First-principles data

## ordered GeSe0.75S0.25 (P-1), W-for-Ge substitution (W_Ge), ordered alloy, Wyckoff 2i, site coordination 1 S + 2 Se, d_avg = 2.53 Å
DD-RSH-CAM results
distance from the W atom to its nearest neighbour, S (charge -2): 2.46 Å
displacement of the W atom from the lattice site (charge -2): 0.84 Å